{"formula": "KMoAl2F6", "sg": "No. 225", "xc": "MACE-MPA-0 (machine-learned potential)", "remark": "without LO-TO splitting", "highest phonon wavenumber at q = 0 (without LO–TO splitting) [cm-1]": 514}
{"formula": "CuSnO2", "case": "sheet, strained +0.8% along both in-plane axes", "xc": "RPBE", "remark": "without LO-TO splitting", "highest phonon wavenumber at q = 0 (without LO–TO splitting) [cm-1]": 482}
{"formula": "TaC", "sg": "No. 187", "case": "keeping the MoC lattice", "xc": "PET-MAD-S 1.6 (machine-learned potential)", "remark": "without LO-TO splitting", "highest phonon wavenumber at q = 0 (without LO–TO splitting) [cm-1]": 568}
{"formula": "InGaN2", "sg": "No. 156", "xc": "LDA", "remark": "without LO-TO splitting", "highest phonon wavenumber at q = 0 (without LO–TO splitting) [cm-1]": 666}
{"formula": "CuAlSe2", "sg": "No. 166", "xc": "PBEsol", "remark": "without LO-TO splitting", "highest phonon wavenumber at q = 0 (without LO–TO splitting) [cm-1]": 373}
{"formula": "Li2SnBr4Cl2", "sg": "No. 139", "xc": "MACE-MPA-0 (machine-learned potential)", "remark": "without LO-TO splitting", "highest phonon wavenumber at q = 0 (without LO–TO splitting) [cm-1]": 304}
{"formula": "In3GaP4", "sg": "No. 217", "xc": "PBEsol", "remark": "without LO-TO splitting", "highest phonon wavenumber at q = 0 (without LO–TO splitting) [cm-1]": 302}
{"formula": "CdZn3O4", "sg": "No. 215", "xc": "PBEsol", "remark": "without LO-TO splitting", "highest phonon wavenumber at q = 0 (without LO–TO splitting) [cm-1]": 510}